First-principles data

Task: estimate the r²SCAN+rVV10 result for Ba4Si2Te5Se3 [P1].
Answer: electron effective mass for density of states calculations 1.6 m0, effective density of states in the conduction band at 300 K 5.1e+19 cm^-3, CB1–CB2 separation 0.27 eV, effective mass of holes 0.71 m0, density of states effective mass of holes 0.92 m0 and hole effective density of states (Nv) at 300 K 2.2e+19 cm^-3

Q: What does DFT (r2SCAN) give for Zr2B [C2/m]?
A: The real part ε1 of the complex permittivity for 633 nm light is -3.5 and the ε″(633 nm) is 24.